First-principles data

HSE06 on r2SCAN geometries run on In-Zn-O in the amorphous phase (In:Zn at. ratio 1:1), O atom (bonded to 2 In and 1 Zn; 3.19 Å from the defect) at interstitial H (charge -1; as a hydroxyl; nearest metals Zn at 2.5 Å, In at 2.6 Å, In at 2.7 Å, Zn at 2.8 Å and In at 2.8 Å) (remark: such values missed their lab check; a learned potential made the glass; it may ionize in a larger cell; metals trap two of the electrons, and in HSE06 such forms are almost never as stable as charge +1; includes a lasting rearrangement of the glass) finished: ¹⁷O quadrupolar coupling constant C_Q = 3.88 MHz
rev-vdW-DF2//r2SCAN+rVV10 run on clean W(110), reaction HfI4 → HfI3* + I* at a full inhibitor layer of (dimethylamino)trimethylsilane (bound by SiMe3(NMe2) → SiC5H14N* + ½ H2; 2.0 per nm²), A = 1.48 nm² per cell (remark: not checked against measurements; the inhibitors move aside, over an unknown barrier; the top may be a constrained point on the way into the layer) finished: TS energy relative to separated reactants = -0.24 eV, change in transition-state energy due to the inhibitor (inhibited − uninhibited, most favorable site on each) = 4.46 eV
HISS run on interstitial hydrogen in low-density amorphous InGaZnO₄ (4.75 g/cm³) (remark: a learned potential made the glass; not checked against measurements; in r2SCAN it would probably ionise first at some sites) finished: standard deviation of the easiest single hop's barrier height over sites, for H hopping from metal to metal in charge state -1 = 0.38 eV
r2SCAN+rVV10//rev-vdW-DF2 run on CH₃CH₂CH₂CH₂(a) → CH₃CH₂CH₂CH(a) + H(a) on the Si-terminated (111) face of CoSi₂ (remark: the same calculation in rev-vdW-DF2 missed its lab check) finished: ETS − EIS, with the adsorbed reactant as initial state = 0.52 eV
HSE06 hybrid DFT run on an O vacancy near the interface of orthorhombic Hf0.5Zr0.5O2(100) on amorphous SiO2, 5.0 Å into the amorphous SiO2 from interface 1, total charge 0, reaction: Si-Si + a free H atom → Si• + H-Si, or a bridge of H (remark: one path at one site in one model; may include a change elsewhere in the stack; not checked against measurements) finished: ΔE‡ (forward) = 0.05 eV, reverse activation energy = 1.41 eV, reaction energy ΔEr (EFS − EIS) = -1.36 eV
r2SCAN meta-GGA run on Al (#225), Ti_Al–F_Al pair (with F off-center), 108-site supercell, pair separation 2.12 Å, lattice-site separation 2.82 Å, 2 common host neighbors, F coordinated by 2 Al finished: change in total relaxation volume on association of the two defects = 0.1 Å^3, maximum displacement d_max of the host atoms = 0.12 Å, Ti Bader charge = 0.98 e, shortest Ti-Al interatomic distance = 2.74 Å, offset Δr(Ti) from the lattice site = 0.12 Å, F Bader charge = -0.99 e
r2SCAN with HSE06 band edges run on B-Nb₂O₅, substitutional Gd on the Nb site, optimal growth conditions for doping, Gd at -8.83 eV and Nb at -7.36 eV on a chemical-potential scale where the pure elements are 0 (remark: the guest's 4f shell is frozen; not checked against measurements) finished: E_form at the VBM (q = 0) = 4.70 eV, E_form at the VBM (q = -2) = 6.96 eV, defect formation enthalpy with the Fermi energy at midgap = 2.90 eV
r2SCAN+rVV10 run on clean Mo(110), inhibitor layer of 1,3-dimethylimidazol-2-ylidene (bound by IMe → C5H7N2* + ½ H2), A = 1.54 nm² per cell (remark: this method missed its lab check on layers' densities and losses) finished: coverage at saturation, defined by site exhaustion or by further molecules gaining over 2.0 eV less than the first = 2.6 molecules per nm²
LC-ωPBE-D3(BJ)/SMD//B3LYP-D4 run on aqueous reaction H2O + H16Si10 (SMILES [SiH2]1[SiH]2[SiH2][SiH]3[SiH2][SiH]1[SiH2][SiH]([SiH2]2)[SiH2]3) → H16OSi10 (SMILES O[SiH]1[SiH]2[SiH2][SiH]3[SiH2][SiH]([SiH2]2)[SiH2][SiH]1[SiH2]3) + H2, 1 M in pure H2O, no dissociation, no explicit solvent waters (remark: checked against only a few measurements) finished: Gibbs free energy of reaction at 25 °C = -39.9 kJ/mol
RPBE//rev-vdW-DF2 run on HCl/t-WSi₂(112) (Si-terminated) (remark: the same calculation in rev-vdW-DF2 missed its lab check) finished: Ead (negative = bound) = 0.02 eV
r2SCAN-D4/SMD//B3LYP-D4 run on H₃O⁺-assisted cleavage of the Si–O bond by H₃PO₄ in water for the SiF₃-OSi(OH)₃ cluster model of SiO₂, 3 more waters included explicitly, 1 mol dm⁻³ etchant with its components already associated, proceeds associatively (remark: this method missed its lab check; the change with temperature is unreliable) finished: common logarithm of the transition-state theory (TST) rate per bond per second with 1 molar pre-associated etchant at 80 °C = 4.2, common logarithm of the transition-state theory (TST) rate per bond per second with 1 molar pre-associated etchant at 160 °C = 3.7
scalar-relativistic r2SCAN run on pair of neutral Mn and Pt atoms in vacuum, lowest potential curve found, separated-atom asymptote set to zero (remark: not checked against measurements; lacks spin-orbit coupling, which matters here) finished: interaction potential at an internuclear distance of 1 Å = 145.1 eV, interaction potential at an internuclear distance of 1.1 Å = 88.09 eV, interaction potential at an internuclear distance of 1.2 Å = 53.65 eV, interaction potential at an internuclear distance of 1.3 Å = 32.52 eV, interaction potential at an internuclear distance of 1.4 Å = 19.44 eV, interaction potential at an internuclear distance of 1.5 Å = 10.53 eV
HSE06 (relaxed in HSE06) run on substitutional nitrogen impurity (N_O) in amorphous In-Ga-Zn-O of composition In:Ga:Zn = 1:2:1, O site, originally CN = 3 with r(O–Ga) = 1.82, 1.87 Å and r(O–In) = 2.08 Å (remark: a learned potential made the glass; not checked against measurements, and a related check on crystals missed; one site in one model) finished: E_CBM - E(0/1+) = 1.62 eV, E_CBM - E(1-/0) = 0.67 eV, E(1-/1+) - E_VBM = 1.65 eV, E(0/1+) - E_VBM = 1.18 eV, E(1-/0) - E_VBM = 2.12 eV
HSE06-D3(BJ)//r2SCAN+rVV10 run on hydroxylated α-Al2O3(0001), with 15.3 bridging OH per nm², reaction O-H* + HfCl4 → O-HfCl3* + HCl (first ligand exchange), 1.37 nm² cell (remark: not checked against measurements; other bonds change too) finished: E(separated products) − E(separated reactants) = -2.00 eV, energy of reaction from isolated reactants to adsorbed products, before any product desorbs = -2.75 eV, ΔE_des of the gaseous product = 0.74 eV
r2SCAN+rVV10 run on a shorted capacitor of tetragonal (P4mm) BaTiO3 (001) between V(001) electrodes, 17 cation planes thick, ending in TiO2, bcc V strained to fit the film, abrupt single-domain model, planes counted from the interface that the polarization points away from (remark: not checked against measurements; the electrode is strained by up to 5.9%) finished: out-of-plane polar displacement of cations relative to anions in cation layer 7 = 0.13 Å, out-of-plane polar displacement of cations relative to anions in cation layer 8 = 0.11 Å, out-of-plane polar displacement of cations relative to anions in cation layer 9 = 0.13 Å, out-of-plane polar displacement of cations relative to anions in cation layer 10 = 0.11 Å, out-of-plane polar displacement of cations relative to anions in cation layer 11 = 0.13 Å, out-of-plane polar displacement of cations relative to anions in cation layer 12 = 0.11 Å
rev-vdW-DF2 run on F adatom on Si-precovered tetragonal MoSi₂(112) (Si termination plus 16.9 Si adatoms/nm²), in-plane cell area 1.24 nm² (remark: the surface itself rearranges; the layer rearranges into a lower form than its reference; the layer has a lower arrangement that the search missed) finished: Bader net charge Q_ads = -0.86 e, work function change upon adsorption, ΔΦ = 0.09 eV, highest harmonic vibrational frequency of the adsorbate = 617 cm⁻¹
harmonic transition-state theory on optB88-vdW//rev-vdW-DF2 run on the reaction Ta(CH3)Cl2* → TaCl2* + CH3* on Al-terminated Al3Ta(110) (remark: the same calculation in rev-vdW-DF2 missed its lab check on barriers) finished: log10(k1/s⁻¹), forward step, T = 200 °C = 7.4, log10(k1/s⁻¹), forward step, T = 300 °C = 8.5, log10(k1/s⁻¹), forward step, T = 400 °C = 9.2, log10 of the backward rate constant in site⁻¹ s⁻¹ at 300 °C and unit coverages = 7.6
HSE06 on r2SCAN geometries run on amorphous In-Ga-Zn oxide (In:Ga:Zn = 5:1:3), In atom (bonded to 5 O; 3.34 Å from the defect) at an O vacancy (charge 0; the missing O was bonded to 2 In and 2 Zn; nearest metals In at 1.4 Å, Zn at 1.8 Å, Zn at 2.6 Å, In at 2.6 Å and Zn at 3.1 Å) (remark: such values missed their lab check, which had only other elements; a learned potential made the glass) finished: QCC C_Q for In-115 = 232 MHz
HSE06 hybrid DFT run on 2H-WS₂ (#194), interstitial P atom (remark: a lower state may be missing; this method missed its lab check on levels) finished: emission FWHM at 300 K for electron capture in charge state 0 = 0.16 eV
HSE06 on r2SCAN geometries run on amorphous mixed oxide of indium, gallium and zinc in the atomic proportions 5:1:6, H atom (neighbours Zn at 1.67 Å (which has 3 O), Zn at 1.73 Å (4 O); nearest O at 2.38 and 2.52 Å) with the most spin in its sphere at interstitial H (charge 0; as H on metal; nearest metals Zn at 1.7 Å, Zn at 1.7 Å, In at 3.0 Å, Ga at 3.3 Å and Zn at 3.7 Å) (remark: a learned potential made the glass; the structure isn't a minimum in HSE06; this form is never the stable one in HSE06) finished: spin-up minus spin-down s-electron count in the atomic PAW sphere = 0.176 electrons
ωB97X-D3(BJ) run on intermediate minimum on the potential energy surface for the gas-phase ligand exchange TaBr₅ + AlH(CH₃)₂ → TaHBr₄ + Al(CH₃)₂Br, singlet, with both the reactant and the product bonds finished: r(Al–Br) for the bond made in the reaction = 2.43 Å, aluminum-bromine bond order from Mayer analysis for the bond that the reaction forms = 0.60
harmonic transition-state theory on optB88-vdW//rev-vdW-DF2 run on formation of cyclo[C(CHCH)CHCHCHCH]* and H* from cyclo[C(CHCH₂)CHCHCHCH]* on the Rh(111) facet (remark: the same calculation in rev-vdW-DF2 missed its lab check on barriers) finished: log10(k1/s⁻¹), forward step, T = 200 °C = 7.6, log10(k1/s⁻¹), forward step, T = 300 °C = 8.5, log10(k1/s⁻¹), forward step, T = 400 °C = 9.2, log10 of the backward rate constant in site⁻¹ s⁻¹ at 300 °C and unit coverages = 8.3
ωB97X-D3(BJ) run on gaseous HfCl3(OEt)⁺, doublet, cation of: trichloro(ethoxo)hafnium finished: r(Hf-Cl) (center to ligand) = 2.283 Å, Hf–O interatomic distance = 2.114 Å, smallest ∠(Cl–Hf–Cl) = 113 deg, maximum Cl–Hf–Cl valence angle = 114 deg, smallest Cl–Hf–O valence angle = 103 deg, θ_max(Cl–Hf–O) = 109 deg
scalar-relativistic Hartree-Fock run on pair of neutral Sn and Hf atoms in vacuum, lowest potential curve found, separated-atom asymptote set to zero (remark: not checked against measurements) finished: interaction potential at an internuclear distance of 0.9 Å = 435.9 eV, interaction potential at an internuclear distance of 1 Å = 277.1 eV
r2SCAN meta-GGA run on strontium-doped tetragonal ZrO₂ (space group P42/nmc) with Sr on 3.12% of its cation sites and compensating vacancies on 1.56% of its O sites, epitaxially strained to the (111) plane of the polar phase at +1% biaxial strain, in its own lowest-energy orientation, single Zr₃₁SrO₆₃ SQS (remark: not checked against measurements; the tetragonal cell has distorted in this method) finished: shortest edge length of the pseudo-cubic unit cell = 5.128 Å, intermediate pseudo-cubic cell parameter = 5.134 Å, longest pseudocubic axis = 5.249 Å
DFT (PBEsol) run on 16-formula-unit anatase TiO₂ cell containing 1 substitutional Sc_Ti and 1 interstitial H_i, lowest-energy config. found, stress = 0, SG Pm, ideal anatase axes a ≤ b (remark: the same calculation in r2SCAN+rVV10 missed its lab check) finished: frequency of the a-polarised soft phonon = 246 cm⁻¹, soft-mode frequency ωs in the b direction = 234 cm⁻¹, soft TO mode frequency for E ∥ c = 312 cm⁻¹, soft-mode fraction of the ionic dielectric constant along a = 0.33, fractional soft-mode contribution to ε_ion along b = 0.44, soft-mode fraction of the ionic dielectric constant along c = 0.28
HSE06 on r2SCAN geometries run on interstitial K atom in amorphous hydrogenated silicon carbonitride, a-SiCN:H, containing 21 at.% H, charge state 0, averaged over cells (remark: not checked against measurements; the glass is a bond-switching model; charge or spin leaves the guest in some cells; the guest binds to a flaw of the glass in some cells; a lower path may be missing) finished: migration energy barrier to a distance of 10 Å, referenced to the lowest site = 2.73 eV
optB88-vdW//rev-vdW-DF2 run on atomic phosphorus overlayer on the ruthenium (0001) surface, in-plane cell area 1.02 nm² (remark: at best metastable in rev-vdW-DF2; a forced packing, past saturation) finished: integral formation energy per adsorbate at 16.7 nm⁻², PH₃(g)/H₂(g) references = -0.92 eV, integral formation energy per adsorbate at 17.7 nm⁻², PH₃(g)/H₂(g) references = -0.81 eV
r2SCAN meta-GGA run on amorphous mixed oxide of indium, gallium and zinc in the atomic proportions 4:2:3, Zn atom (with a share of the trapped electrons; neighbours O at 1.91, 1.91 and 2.11 Å; nearest metal In at 2.70 Å; 3.77 Å from the defect) at interstitial H (charge -1; as a hydroxyl; nearest metals In at 2.4 Å, In at 2.5 Å, Ga at 2.9 Å, Ga at 2.9 Å and In at 3.1 Å) (remark: such values missed their lab check; a learned potential made the glass; it may ionize in a larger cell; metals trap two of the electrons, and in HSE06 such forms are almost never as stable as charge +1; includes a lasting rearrangement of the glass) finished: zinc-67 quadrupolar coupling C_Q = -29.0 MHz, asymmetry ηQ of the quadrupole coupling tensor = 0.03
r2SCAN meta-GGA run on amorphous mixed oxide of indium, gallium and zinc in the atomic proportions 1:1:2, O atom (neighbours Zn at 1.94 Å (which has 3 O), Zn at 1.96 Å (4 O), Zn at 2.11 Å (4 O), Zn at 2.26 Å (4 O); 2.72 Å from the defect) at an O vacancy (charge 0; the missing O was bonded to 1 In, 1 Ga and 2 Zn; nearest metals Ga at 1.7 Å, Zn at 1.7 Å, In at 1.8 Å, Zn at 2.3 Å and In at 3.4 Å) (remark: such values missed their lab check; a learned potential made the glass) finished: ¹⁷O quadrupolar coupling constant C_Q = 1.91 MHz, asymmetry ηQ of the quadrupole coupling tensor = 0.74
r2SCAN with half a core hole run on In-Ga-O in the amorphous phase (In:Ga at. ratio 1:1), O atom (neighbours In at 2.06 Å (which has 5 O), In at 2.08 Å (6 O), In at 2.14 Å (6 O)), defect-free, melt-quenched sample 4, broadened by 1 eV, energy scale aligned to the experimental peak of ZnO (remark: not checked against measurements; a learned potential made the glass) finished: O K-edge XAS peak cross-section (1st of 4 peaks) = 1.15 Mb, X-ray absorption cross-section σ at the 2nd of 4 O K-edge peaks = 0.92 Mb, O K-edge XAS peak height (absolute cross section, 3rd of 4 peaks) = 1.00 Mb, O K-edge XAS peak cross-section (peak 4 of 4) = 0.45 Mb
r2SCAN meta-GGA run on β-SiC, substitutional Hf on the C site, neutral, Hf relaxed off-center, resembling a vacancy-interstitial pair finished: Hf off-site displacement Δr = 1.05 Å